Calculated properties

1. aqueous [Zn(HO2)2(H2O)3], trigonal bipyramidal, singlet, ligand bound by 2 O, protonated at O ×2; ligand, in any protonation state: peroxide: B3LYP-D4/C-PCM with no outer waters Zn–O(ligand) bond length 1.972 Å, shortest Zn–O(aqua) bond length 2.123 Å, longest Zn–OH2 bond length 2.200 Å